{"compound": "Cd₆Se₅S", "space_group": "P31m, #157", "method": "PET-OMAD-S (machine-learned potential)", "bulk modulus [GPa]": 53}
{"compound": "PtNiAl₃", "space_group": "Cm, #8", "system": "silicon substitutional on aluminum (Si_Al) (next to 6 Al, 2 Ni and 3 Pt), -0.5% (112̄0) epitaxial strain, dopant fraction 1/18", "method": "DFT-PBE", "remark": "doubtful: it includes the strain energy of another functional's geometry", "substitution energy E_sub [eV]": 0.49}
{"compound": "Al₈As₇Sb", "space_group": "C2, #5", "method": "SevenNet-l3i5 (machine-learned potential)", "arithmetic mean of the Voigt and Reuss shear moduli [GPa]": 29.99, "Hill Young's modulus E_H [GPa]": 77.42, "polycrystalline Poisson's ratio ν (Hill average)": 0.291, "hardness (Vickers, empirical estimate) [GPa]": 4.528}
{"compound": "Si₅CGe₄", "space_group": "R3m, #160", "system": "(112̄0) surface plane, 5.6 Å thick", "method": "DFT-PBEsol", "electronic density of states near the Fermi level (within about 0.2 eV) [states/eV per atom]": 0.327}
{"compound": "Na₂AgCuO₄", "space_group": "P1̄, #2", "method": "PBE0", "calculated largest energy gap near the Fermi level [eV]": 3.121, "calculated electronic gap between occupied and empty levels [eV]": 3.121}
{"compound": "reidite (zirconium silicate)", "space_group": "I4₁/a, #88", "system": "(001) surface plane, 5.2 Å thick", "method": "MACE-MPA-0 (machine-learned potential)", "γ_surf [J m⁻²]": 0.82}
{"compound": "TiTaGe2Si2", "space_group": "C2", "system": "(100) surface, 4.2 Å film", "method": "DFT-r2SCAN", "workfunction [eV]": 4.32}
{"compound": "W₂S₃Se", "space_group": "Pm, #6", "system": "freestanding sheet, thickness 1 layer", "method": "PBE+D3(BJ)", "cleavage energy [J m⁻²]": 0.56}
{"compound": "rocksalt magnesium selenide", "space_group": "Fm3̄m, #225", "system": "arsenic substitutional on selenium (As_Se), 1 in every 16 substituted", "method": "DFT-r2SCAN", "lattice constant a [Å]": 5.467, "avg. dopant–NN distance (6 neighbors) [Å]": 2.706, "relative change in mean atomic volume [%]": 0.176}
{"compound": "Ge₄SSeTe₂", "space_group": "Pm, #6", "system": "freestanding sheet, 2 layers thick", "method": "rev-vdW-DF2", "electron effective mass [mₑ]": 0.14}
{"compound": "Pb2SeTe", "space_group": "R-3m", "system": "(11-20) surface, 4.4 Å film", "method": "DFT-r2SCAN", "conduction band minimum below the vacuum level [eV]": 3.35}
{"compound": "PdSeS", "space_group": "P2₁/c, #14", "system": "nitrogen substitutional on sulfur (N_S), 1 in every 8 substituted", "method": "DFT-r2SCAN", "remark": "doubtful: it includes the strain energy of another functional's geometry", "substitution energy E_sub [eV]": 2.40}
{"compound": "MgZn2S2Se", "space_group": "P3m1", "system": "(11-20) surface, 7.9 Å film", "method": "PW91", "remark": "doubtful: it includes the strain energy of another functional's geometry", "γ_surf [J m⁻²]": 0.45}
{"compound": "A-gadolinium oxide", "system": "(0001) surface plane, 11.7 Å thick", "method": "DFT-PBEsol", "ionisation energy [eV]": 5.82}
{"compound": "TiIrO₄", "space_group": "P2₁/c, #14", "method": "MACE-MPA-0 (machine-learned potential)", "remark": "without LO-TO splitting", "highest optical phonon frequency at Γ [1/cm]": 596}
{"compound": "alpha-cristobalite silica", "space_group": "P4₃2₁2, #96", "system": "(001) surface plane, 8.6 Å thick", "method": "BKS (force field)", "γ_surf [J m⁻²]": 3.12, "observed": "SiO2 (amorphous): mean surface energy = 0.26 J/m² (296 K, total surface energy (enthalpy), heat of solution)"}
{"compound": "AuCu", "space_group": "P6̄m2, #187", "system": "(112̄0) surface plane, 5.7 Å thick", "method": "DFT-r2SCAN", "electronic density of states near the Fermi level (within about 0.2 eV) [states/eV per atom]": 0.336}
{"compound": "NaLaHfZrO₆", "space_group": "I4̄, #82", "method": "DFT-PBE", "calculated electronic band gap [eV]": 3.87}
{"compound": "YNbSi₄", "space_group": "Amm2, #38", "method": "PET-OMAD-S (machine-learned potential)", "arithmetic mean of the Voigt and Reuss shear moduli [GPa]": 80.68, "Hill Young's modulus E_H [GPa]": 197.1}
{"compound": "KO₃Br", "space_group": "R3m, #160", "system": "(112̄0) surface plane, 5.9 Å thick", "method": "PBE+D4", "conduction band minimum below the vacuum level [eV]": 2.37}
{"compound": "GeBiSbTe₄", "space_group": "R3m, #160", "system": "freestanding sheet, 2 layers thick", "method": "rev-vdW-DF2", "remark": "doubtful", "conduction band minimum below the vacuum level [eV]": 4.44}
{"compound": "NaMgF3", "space_group": "Pnma", "system": "neutral F vacancy (3-fold site), 40-atom cell, from the pure elements", "method": "DFT-r2SCAN", "formation energy [eV]": 7.18}
{"compound": "BiSbSe₂Te", "space_group": "R3m, #160", "system": "neutral antimony on the tellurium site (Sb_Te), 35 atoms per supercell", "method": "r2SCAN+D3(BJ)", "mean radial displacement of the defect's first coordination shell (positive outward) [Å]": -0.073, "largest displacement of a host atom [Å]": 0.147}
{"compound": "Zr₃C₂", "space_group": "R3̄c, #167", "method": "r2SCAN+rVV10+SOC", "electronic density of states near the Fermi level (within about 0.4 eV) [states/eV per atom]": 0.564}